Task: estimate the WC result for the neutral gallium vacancy in In$_2$GaPSb$_2$ (I$\bar{4}$m2, #119) (30-atom supercell, referenced to the pure elements) (remark: doubtful: it includes the strain energy of another functional's geometry).
Answer: energy of formation 2.14 eV